{"compound": "4H-SiC", "space_group": "P63mc", "system": "complex of O at an interstitial site and H at an interstitial site, 4H polytype, charge 0, spin 1/2, about C1 symmetry, nucleus: Si with 3 C at 1.83 to 1.89 Å and 1 O at 1.87 Å, with the most spin", "method": "r2SCAN on HSE06 geometries", "remark": "this charge is never the stable one", "Voronoi atomic spin population ρ [electrons]": 0.212}